Simulation summary

Compound & Case & Functional & Remark & Work function of the uncoated surface [eV] \\
\hline
bare Cu(100) & ordered monolayer of the phosphonic acid C4H11O3P (R-PO(OH)2 → RPO3H* + ½ H2, R = butyl), 5.26 molecules per nm², 2 per cell & BEEF-vdW on rev-vdW-DF2 geometries & not checked against measurements & 4.74 \\
bare Ru(0001) & ordered monolayer of the amine C6H7N (R-NH2 → RNH2*, R = phenyl), 4.54 molecules per nm², 2 per cell & BEEF-vdW on rev-vdW-DF2 geometries & not checked against measurements & 5.23 \\
clean Ir(111) & ordered monolayer of the thiol C8H18S (R-SH → RS* + ½ H2, R = octyl), 3.93 × 10¹⁴ molecules/cm², 1 per cell & optB88-vdW on rev-vdW-DF2 geometries & not checked against measurements; noisy by about 0.05 eV & 5.77 \\
clean Mo(110) & ordered monolayer of the carboxylic acid C19H38O2 (R-COOH → RCOO* + ½ H2, R = octadecyl), 4.09 × 10¹⁴ molecules/cm², 2 per cell & rev-vdW-DF2 & not checked against measurements & 4.83 \\